First-principles data

At the r2SCAN level, C on Si's site next to P on Si's site in 4H-SiC (space group P63mc) (on the quasi-cubic site of Si and the quasi-cubic site of Si, net spin 0 μB at charge +1 and 1 μB at charge 0) (remark: one charge is never the lowest (negative U)) shows a mass-weighted displacement ΔQ between the charge states (+1/0) of 2.68 amu^½ Å and a largest displacement of an atom between the charge states (+1/0) of 0.49 Å.